crystal & symmetry & measured & theory & remark & result \\
\hline
trigonal C1 In2 S1 & #156 & - & DFT-PBEsol & doubtful & c$_{44}$ 19.43 GPa; Poisson's ratio ν$_H$ in the Hill approximation 0.316; longitudinal sound speed in the polycrystalline material 4.549 km/s; transverse acoustic velocity v$_T$ in polycrystalline form 2.359 km/s; Debye temperature derived from elastic moduli 286.8 K \\
VTaC2 & P4/mmm & - & SevenNet-l3i5 (machine-learned potential) & - & c$_{44}$ 105.3 GPa \\
trigonal Al1 Ga1 N1 P1 & #156 & - & SevenNet-l3i5 (machine-learned potential) & - & c$_{44}$ 26.75 GPa; Poisson's ratio ν$_H$ in the Hill approximation 0.346; Vickers hardness H$_V$ from an empirical formula 4.542 GPa; longitudinal sound speed in the polycrystalline material 5.794 km/s; transverse acoustic velocity v$_T$ in polycrystalline form 2.810 km/s; Debye temperature derived from elastic moduli 377.6 K \\
tetragonal Co1 Ni2 Ru1 Si8 & #123 & - & PET-OMat-S (machine-learned potential) & - & c$_{44}$ 64.22 GPa; Poisson's ratio ν$_H$ in the Hill approximation 0.361; longitudinal sound speed in the polycrystalline material 6.622 km/s; transverse acoustic velocity v$_T$ in polycrystalline form 3.086 km/s; Debye temperature derived from elastic moduli 432.9 K \\
tetragonal Cd1 Mg2 O4 Zn1 & #123 & - & SevenNet-l3i5 (machine-learned potential) & - & c$_{44}$ 73.10 GPa \\
tetragonal In1 Pd1 Sn4 Y2 & #123 & - & PET-OMat-S (machine-learned potential) & - & c$_{44}$ 25.26 GPa \\
rhombohedral Na1 S2 Y1 & #166 & - & PET-MAD-S 1.6 (machine-learned potential) & - & c$_{44}$ 28.56 GPa; Poisson's ratio ν$_H$ in the Hill approximation 0.219; longitudinal sound speed in the polycrystalline material 5.425 km/s; transverse acoustic velocity v$_T$ in polycrystalline form 3.255 km/s; Debye temperature derived from elastic moduli 378.6 K \\
B1 ZnSe & - & - & DFT-PBE & - & c$_{44}$ 34.49 GPa \\
rhombohedral Ag1 Ni1 & #166 & - & MACE-MPA-0 (machine-learned potential) & - & c$_{44}$ 41.13 GPa; Poisson's ratio ν$_H$ in the Hill approximation 0.326; longitudinal sound speed in the polycrystalline material 4.433 km/s; transverse acoustic velocity v$_T$ in polycrystalline form 2.254 km/s; Debye temperature derived from elastic moduli 308.2 K \\
tetragonal Li2 O6 Sn1 W1 & #83 & - & PET-OMAD-S (machine-learned potential) & - & c$_{44}$ 58.63 GPa \\
tetragonal C2 Co3 Fe3 Zn2 & #99 & - & SevenNet-l3i5 (machine-learned potential) & - & c$_{44}$ 32.16 GPa; Poisson's ratio ν$_H$ in the Hill approximation 0.374; longitudinal sound speed in the polycrystalline material 5.779 km/s; transverse acoustic velocity v$_T$ in polycrystalline form 2.592 km/s; Debye temperature derived from elastic moduli 395.9 K \\
tetragonal Ga3 In1 Sb4 & #115 & - & PET-MAD-S 1.6 (machine-learned potential) & - & c$_{44}$ 33.86 GPa; Poisson's ratio ν$_H$ in the Hill approximation 0.263; Vickers hardness H$_V$ from an empirical formula 3.927 GPa; longitudinal sound speed in the polycrystalline material 3.820 km/s; transverse acoustic velocity v$_T$ in polycrystalline form 2.167 km/s; Debye temperature derived from elastic moduli 229.8 K \\
Ag & - & C44 46 GPa (cubic, single crystal, 298 K) & DFT-PBEsol & - & c$_{44}$ 53.52 GPa \\
rhombohedral Cr6 P1 Sb5 & #155 & - & SevenNet-l3i5 (machine-learned potential) & - & c$_{44}$ 53.71 GPa \\
tetragonal Sb2 Se1 & #141 & - & PET-OMAD-S (machine-learned potential) & - & c$_{44}$ 28.75 GPa; Poisson's ratio ν$_H$ in the Hill approximation 0.313; longitudinal sound speed in the polycrystalline material 3.664 km/s; transverse acoustic velocity v$_T$ in polycrystalline form 1.912 km/s; Debye temperature derived from elastic moduli 210.1 K \\
trigonal Cu7 Hg1 S6 Te2 & #156 & - & SevenNet-0 (machine-learned potential) & - & c$_{44}$ 9.70 GPa; Poisson's ratio ν$_H$ in the Hill approximation 0.439; longitudinal sound speed in the polycrystalline material 3.883 km/s; transverse acoustic velocity v$_T$ in polycrystalline form 1.280 km/s; Debye temperature derived from elastic moduli 159.0 K \\